Computed values

We ran r²SCAN on SrCaGa2Si2 (P-6m2) and found that its formation energy per atom is -0.5 eV atom⁻¹.